{"formula": "Nb2Cu", "sg": "Fmmm, orthorhombic", "xc": "DFT-PBEsol", "unit-cell parameter a [angstrom]": 3.460, "unit-cell parameter b [angstrom]": 4.121, "lattice parameter c [angstrom]": 13.04, "calculated density [g/cm³]": 8.905, "mean nearest-neighbor separation [angstrom]": 2.690}
{"formula": "ordered GaP0.5As0.25Sb0.25", "sg": "P3m1, trigonal", "case": "-2% strain applied along the [1-100] axis", "xc": "DFT-r2SCAN", "unit-cell parameter a [angstrom]": 3.946, "lattice parameter c [angstrom]": 13.26, "calculated density [g/cm³]": 4.927, "mean nearest-neighbor separation [angstrom]": 2.403, "shortest bond length from P to its first coordination sphere [angstrom]": 2.354, "largest P–ligand distance in the first coordination shell [angstrom]": 2.419}